Computed values

cubic Ir(100)/tetragonal AlInAs<sub>2</sub>(001) [zincblende (100)]
functional: r2SCAN+rVV10
smallest cross-interface atomic separation: 2.42 Å
interface dipole potential: 1.83 eV

Pm-3m BaNbO3(100) on P-4m2 Si3Ge(210) [diamond structure (310)]
functional: r2SCAN+rVV10
smallest cross-interface atomic separation: 1.73 Å
interface dipole potential: -2.51 eV

Ca/Si(100) Schottky junction
functional: r²SCAN
interfacial energy: -0.51 J/m²

MoSi2N4 on PtSe2
functional: r2SCAN+rVV10 with HSE06 band edges
conduction band discontinuity ΔE<sub>c</sub> (positive if higher in MoSi<sub>2</sub>N<sub>4</sub>): 0.503 eV

MgY on diamond(111)
functional: r2SCAN with HSE06 band edges
remark: this method failed its lab check
Φ<sub>Bn</sub>: 4.48 eV
Φ<sub>Bp</sub>: 0.82 eV

In<sub>0.3125</sub>Ga<sub>0.6875</sub>As/In<sub>0.5</sub>Ga<sub>0.5</sub>As heterojunction, (001) orientation, at the in-plane lattice constant of InP
functional: HSE06 with spin–orbit coupling
valence band discontinuity ΔE<sub>v</sub> (positive if higher in In<sub>0.3125</sub>Ga<sub>0.6875</sub>As): 0.070 eV
calculated band gap of In<sub>0.3125</sub>Ga<sub>0.6875</sub>As: 0.589 eV
calculated band gap of In<sub>0.5</sub>Ga<sub>0.5</sub>As: 0.652 eV

cubic RuGe(110)/half-Heusler LiZnN(110)
functional: r2SCAN+rVV10
separation work: 2.06 J/m²
smallest cross-interface atomic separation: 1.89 Å
interface dipole potential: 1.72 eV

LaAl0.5Y0.5O3/K0.5Ag0.5SbO3 on PbTi0.75Ge0.25O3(001)
functional: a dielectric-dependent hybrid with spin–orbit coupling
remark: this method failed a lab check: barrier for electrons
conduction band discontinuity ΔE<sub>c</sub> (positive if higher in K<sub>0.5</sub>Ag<sub>0.5</sub>SbO<sub>3</sub>): -4.943 eV

cubic ZrN(100)/monazite NdPO<sub>4</sub>(010)
functional: r2SCAN+rVV10
smallest cross-interface atomic separation: 2.26 Å
interface dipole potential: -0.40 eV

amorphous Al1O1.29N0.14 on SiGe
functional: r2SCAN with hybrid band edges
remark: a learned potential made the glass; this method failed its lab check
conduction band discontinuity ΔE<sub>c</sub> (positive if higher in Al<sub>1</sub>O<sub>1.29</sub>N<sub>0.14</sub>): 2.255 eV
valence band discontinuity ΔE<sub>v</sub> (positive if higher in SiGe): 3.343 eV

TaPt3 on ZnO(10-10)
functional: r2SCAN with HSE06 band edges
remark: this method failed its lab check
Φ<sub>Bn</sub>: -0.16 eV
Φ<sub>Bp</sub>: 2.66 eV

Ca<sub>0.5</sub>Si<sub>0.5</sub>O<sub>0.91</sub>N<sub>0.39</sub> on top of GaN
functional: r²SCAN
remark: a learned potential made the glass
mass density of the insulator: 2.730 g/cm³
optical dielectric constant of the insulator: 3.003